Calculated properties

Within harmonic transition-state theory on r2SCAN+rVV10//rev-vdW-DF2, the bond-breaking step CH3OH* → CH3O* + hydrogen adatom on rhodium (211) with a preadsorbed CH2CHCH2 density of 2.8 nm⁻² (periodic surface cell of 1.07 square nanometres) (remark: the same calculation in rev-vdW-DF2 missed its lab check on clean surfaces' barriers; the slab's lower magnetic state isn't used) is found to have a log10 k_fwd (s⁻¹) at 200 °C of 6.7, a log10 k_fwd (s⁻¹) at 300 °C of 7.8, a log10 k_fwd (s⁻¹) at 400 °C of 8.5 and a log10 of the reverse rate constant in s⁻¹ at 300 °C, per site at unit coverages of 4.1. A C(O)-Fe(Ga) pair in monoclinic Ga2O3 (charge +3, spin 2, on the Ga site with 6 O at a mean 2.00 Å and the O site with 3 Ga at a mean 1.87 Å, about Cs symmetry, nucleus: C with 3 O at 1.29 Å and 1 Fe at 2.49 Å, part of the defect, 2.49 Å from the atom with the most spin) was studied in r2SCAN on HSE06 geometries (remark: in a test radical the isotropic part was over 25% off the all-electron value), where its ¹³C isotropic hyperfine parameter a_iso equals -1.36 MHz and its ¹³C anisotropic hyperfine parameter b (A∥ = a + 2b) equals 0.74 MHz.